DFT-r2SCAN predicts that interfacial Ni in the Rh(111)/Ti-TiN(111) coincidence interface (Ti-terminated TiN) (most favorable segregation site, 1 solute per 1.00 nm², supercell with 16:13 surface cells, rotation angle 13.9°, in-plane strains in TiN of -0.4% and -0.4%) (remark: an idealized interface, with no sites tried inside the TiN) has a distance from the Ni solute to the nearest Ti atom of 2.35 angstrom, a distance from the Ni solute to the nearest Rh atom of 2.55 angstrom, a Bader partial charge of the Ni impurity atom of -0.10 e, a Hirshfeld spin moment of the Ni solute of 0.00 μ_B and a V<sub>Voronoi</sub> of the Ni solute of 13.3 Å3.